Computed values

formula	system	theory	remark	stable charge with the Fermi level at the VBM of amorphous InGa3Zn2O8 [e]	stable charge with the Fermi level at the CBM of amorphous InGa3Zn2O8 [e]
substitutional In on an Hf site near the amorphous HfO₂/amorphous InGa₃Zn₂O₈ interface	site in the amorphous HfO₂ film, 0.4 Å off interface 1, CN = 6 (O)	TASK	one site in one model; shallow levels aren't counted	1	-1